Computed values

crystal	case	theory	remark	result
gas-phase [Cu(iPr-amd)] + NH2 ⟶ [Cu(CH3CH(CH3)NC(CH2)NCH(CH3)CH3)] + NH3	iPr-amd: N,N'-diisopropylacetamidinate	PBE0-D3(BJ)//ωB97X-D3(BJ)	the same calculation in ωB97M-V missed its lab check on activation energies	enthalpy barrier at 298 K with respect to the free reactants on the doublet potential energy surface -21.1 kJ/mol
gas-phase ligand exchange between HfH2(CH3O)2 and AlH3 to form HfH3(CH3O) and AlH2(CH3O)	-	r2SCAN-D4//ωB97X-D3(BJ)	not checked against measurements; the saddle lies below the separated products	298 K activation enthalpy for the singlet channel measured from the separated-reactant asymptote -69.0 kJ/mol
protolytic elimination of CH4 from Sn(CH3)2F2 + HF to form Sn(CH3)F3 in the gas phase	-	CCSD(T)//ωB97X-D3(BJ)	the same calculation in ωB97M-V missed its lab check on activation energies; its basis overbinds saddles with such heavy atoms, so the barrier is probably too low	298 K activation enthalpy for the singlet channel measured from the separated-reactant asymptote 102.3 kJ/mol
gas-phase Ru(cod)(CO)2 + SiH2Cl2 oxidative addition yielding RuH(SiHCl2)(cod)(CO)2	cod: 1,5-cyclooctadiene	r2SCAN-D4//ωB97X-D3(BJ)	the same calculation in ωB97M-V missed its lab check on activation energies	298 K activation enthalpy for the singlet channel measured from the separated-reactant asymptote -14.0 kJ/mol
protolytic elimination of HCl from RhClI2 + HI to form RhI3 in the gas phase	-	PBE0-D3(BJ)//ωB97X-D3(BJ)	the same calculation in ωB97M-V missed its lab check on activation energies; a ground state's spin is unsure	298 K activation enthalpy for the singlet channel measured from the separated-reactant asymptote -48.0 kJ/mol
gas-phase protolysis Ta((CH3)3CN)(N(CH3)2)3 + H2O2 → Ta((CH3)3CN)(N(CH3)2)2(OOH) + HN(CH3)2	-	r2SCAN-D4//ωB97X-D3(BJ)	the same calculation in ωB97M-V missed its lab check on activation energies; part of the path wasn't followed, so the barrier may be higher	298 K activation enthalpy for the singlet channel measured from the separated-reactant asymptote -48.6 kJ/mol
protolytic elimination of CH4 from Si(CH3)(NH2)3 + NH3 to form Si(NH2)4 in the gas phase	-	r2SCAN-D4//ωB97X-D3(BJ)	the same calculation in ωB97M-V missed its lab check on activation energies	298 K activation enthalpy for the singlet channel measured from the separated-reactant asymptote 162.8 kJ/mol
the gas-phase protolysis Ru(Me-amd)2(CO)2 + HN(CH3)2 → Ru(N(CH3)2)(Me-amd)(CO)2 + HMe-amd	HMe-amd: N,N'-dimethylacetamidine, Me-amd: N,N'-dimethylacetamidinate	PBE0-D3(BJ)//ωB97X-D3(BJ)	the same calculation in ωB97M-V missed its lab check on activation energies; the saddle lies below the separated products	298 K activation enthalpy for the singlet channel measured from the separated-reactant asymptote -37.5 kJ/mol
the gas-phase oxidative addition Pt(CH3)2(CO)2 + H2O → PtH(CH3)2(OH)(CO)2	-	ωB97M-V//ωB97X-D3(BJ)	this method missed its lab check on activation energies	298 K activation enthalpy for the singlet channel measured from the separated-reactant asymptote 288.4 kJ/mol
protolytic elimination of HCl from Mo(OH)3Cl2 + H2O to form Mo(OH)4Cl in the gas phase	-	ωB97M-V//ωB97X-D3(BJ)	this method missed its lab check on activation energies	enthalpy barrier at 298 K with respect to the free reactants on the doublet potential energy surface 15.5 kJ/mol
gas-phase ligand exchange between GaF3 and SiH(CH3)3 to form GaHF2 and SiF(CH3)3	-	PBE0-D3(BJ)//ωB97X-D3(BJ)	not checked against measurements	298 K activation enthalpy for the singlet channel measured from the separated-reactant asymptote -23.0 kJ/mol
gas-phase ligand exchange between TiHCl3 and SiH4 to form TiH2Cl2 and SiH3Cl	-	r2SCAN-D4//ωB97X-D3(BJ)	not checked against measurements; the saddle lies below the separated products	298 K activation enthalpy for the singlet channel measured from the separated-reactant asymptote 91.4 kJ/mol
gas-phase protolysis Ni(CH2CHCH2)2 + CH3C(O)OH → Ni(CH2CHCH2)(CH3C(O)O) + CH3CHCH2	-	r2SCAN-D4//ωB97X-D3(BJ)	the same calculation in ωB97M-V missed its lab check on activation energies	298 K activation enthalpy for the singlet channel measured from the separated-reactant asymptote 2.7 kJ/mol
protolytic elimination of HF from ReF6 + HI to form ReF5I in the gas phase	-	ωB97M-V//ωB97X-D3(BJ)	this method missed its lab check on activation energies; strong spin-orbit coupling is left out	enthalpy barrier at 298 K with respect to the free reactants on the doublet potential energy surface 115.7 kJ/mol
the gas-phase protolysis SiH2I2 + CH3CH2OH → SiHI2OCH2CH3 + H2	-	CCSD(T)//ωB97X-D3(BJ)	the same calculation in ωB97M-V missed its lab check on activation energies; its basis overbinds saddles with such heavy atoms, so the barrier is probably too low	298 K activation enthalpy for the singlet channel measured from the separated-reactant asymptote 112.3 kJ/mol
gas-phase H2O activation by Pt(CH3)2(CO) through oxidative addition to yield PtH(CH3)2(OH)(CO)	-	r2SCAN-D4//ωB97X-D3(BJ)	the same calculation in ωB97M-V missed its lab check on activation energies	298 K activation enthalpy for the singlet channel measured from the separated-reactant asymptote 83.6 kJ/mol
the gas-phase abstraction Rh(EtCp)(chd) + CH3 → Rh(cyclo[C(CHCH3)CHCHCHCH])(chd) + CH4	chd: 1,3-cyclohexadiene	r2SCAN-D4//ωB97X-D3(BJ)	the same calculation in ωB97M-V missed its lab check on activation energies	enthalpy barrier at 298 K with respect to the free reactants on the doublet potential energy surface 17.7 kJ/mol
gas-phase abstraction Mo((CH3)3CN)2Cl2 + OH → Mo(CH3C(CH2)(CH3)N)((CH3)3CN)Cl2 + H2O	-	PW6B95-D3(BJ)//ωB97X-D3(BJ)	the same calculation in ωB97M-V missed its lab check on activation energies	enthalpy barrier at 298 K with respect to the free reactants on the doublet potential energy surface -18.2 kJ/mol
gas-phase oxidative addition MoHCp(CO)2 + CH4 → MoH2(CH3)Cp(CO)2	-	PBE0-D3(BJ)//ωB97X-D3(BJ)	the same calculation in ωB97M-V missed its lab check on activation energies	298 K activation enthalpy for the singlet channel measured from the separated-reactant asymptote -0.7 kJ/mol
protolytic elimination of HCl from SiCl4 + PH3 to form PH2SiCl3 in the gas phase	-	PBE0-D3(BJ)//ωB97X-D3(BJ)	the same calculation in ωB97M-V missed its lab check on activation energies	298 K activation enthalpy for the singlet channel measured from the separated-reactant asymptote 153.1 kJ/mol
protolytic elimination of HF from WH(O)F3 + H2 to form WH2(O)F2 in the gas phase	-	PW6B95-D3(BJ)//ωB97X-D3(BJ) (ωB97X-V for some structures)	the same calculation in ωB97M-V missed its lab check on activation energies	298 K activation enthalpy for the singlet channel measured from the separated-reactant asymptote 152.1 kJ/mol
gas-phase ligand exchange between GeCl4 and GeH4 to form GeHCl3 and GeH3Cl	-	CCSD(T)//ωB97X-D3(BJ)	not checked against measurements; its basis overbinds saddles with such heavy atoms, so the barrier is probably too low	298 K activation enthalpy for the singlet channel measured from the separated-reactant asymptote 191.0 kJ/mol
protolytic elimination of CH4 from Ta(CH3)2(NH2)Cl2 + NH3 to form Ta(CH3)(NH2)2Cl2 in the gas phase	-	PBE0-D3(BJ)//ωB97X-D3(BJ)	the same calculation in ωB97M-V missed its lab check on activation energies	298 K activation enthalpy for the singlet channel measured from the separated-reactant asymptote 44.3 kJ/mol
the gas-phase ligand exchange WCl6 + GeH4 → WHCl5 + GeH3Cl	-	PBE0-D3(BJ)//ωB97X-D3(BJ)	not checked against measurements; part of the path wasn't followed, so the barrier may be higher	298 K activation enthalpy for the singlet channel measured from the separated-reactant asymptote 96.7 kJ/mol